| Crystal | System | Theory | Remark | O 1s binding energy shift in the initial-state approximation, relative to the O mean in the pristine film [eV] | O 1s binding energy shift in the initial-state approximation, relative to the same atom without the defect [eV] |
|---|---|---|---|---|---|
| amorphous InGaZnO4 with a low mass density of 4.75 g cm⁻³ | O atom (bonded to 1 In and 2 Ga; 3.26 Å from the defect) at interstitial H (charge +1; as a hydroxyl; nearest metals Ga at 2.6 Å, In at 2.8 Å, Ga at 2.9 Å, Zn at 3.0 Å and Zn at 3.4 Å) | r2SCAN | not checked against measurements; a learned potential made the glass; without the cell's charged background, about 0.2 eV higher per unit of positive charge; with the core hole its sign may differ | -0.04 | 0.11 |